crystal	case	theory	remark	⁹¹Zr Fermi contact term A_iso [MHz]
m-zirconium oxide	Si_Zr–Sr_Zr complex, charge -1, spin 1/2, about C1 symmetry, nucleus: Zr with 7 O at 2.03 to 2.24 Å, 2.21 Å from the atom with the most spin	HSE06	this charge is never the stable one; the isotropic part is numerically unsure by about 3 MHz; the isotropic part lacks core polarization	7.53